Q: What does DFT (PBEsol) give for the PaSn<sub>4</sub>(112) surface [I4/m]?
A: The electron work function is 4.2 eV.

Task: estimate the r2SCAN meta-GGA result for the (11-20) surface of ThSi2 [P6/mmm].
Answer: electron work function 3.7 eV